Calculated properties

r2SCAN+rVV10 with HSE06 band edges predicts that cubic K2PdCl6 (111) deposited on tetragonal MgF2 (110) has a valence band lineup (film measured from the substrate) of 3.14 eV and a conduction band lineup (film measured from the substrate) of -4.35 eV.

r2SCAN+rVV10 predicts that C2/m BaBiO3(20-1) on 6H SiC(0001)A, fit 4 has a work of separation of 4.26 J m-2, a shortest film–substrate distance of 1.60 Å and an interface dipole of -0.929 eV.